## free-standing (001) slab of polar orthorhombic (Pca21) Hf0.5Zr0.5O2 with 8 cation layers, c-axis polarization, alternating hafnium and zirconium planes, uptake of 2 H2O per face, negative face gaining 1 H⁺ from the positive face, both per 26 Å² cell
r2SCAN+rVV10 results
remark: not checked against measurements
projection of the mid-slab polar displacement onto its bulk direction, normalized by the bulk magnitude: 108 %
magnitude of the in-plane cation–anion polar displacement at the film center: 0.004 angstrom
cation off-centring towards the positive face, measured relative to the anions at the film centre: 0.311 angstrom

## free-standing (011) slab of polar orthorhombic (Pca21) HfO2 with 8 cation layers, polar c axis, coverage of 1 HF per 37 Å² on each face
r2SCAN+rVV10 results
remark: not checked against measurements; it may have no barrier to the lower form; only metastable
projection of the mid-slab polar displacement onto its bulk direction, normalized by the bulk magnitude: 67 %
magnitude of the in-plane cation–anion polar displacement at the film center: 0.200 angstrom
cation off-centring towards the positive face, measured relative to the anions at the film centre: 0.072 angstrom

## free-standing (011) slab of polar orthorhombic (Pca21) ZrO2 with 8 cation layers, polarization along c, per 38 Å² cell: 1 H2O on each side, 1 H⁺ removed from the positive side and added to the negative side
r2SCAN+rVV10 results
remark: not checked against measurements
projection of the mid-slab polar displacement onto its bulk direction, normalized by the bulk magnitude: 107 %
magnitude of the in-plane cation–anion polar displacement at the film center: 0.218 angstrom
cation off-centring towards the positive face, measured relative to the anions at the film centre: 0.220 angstrom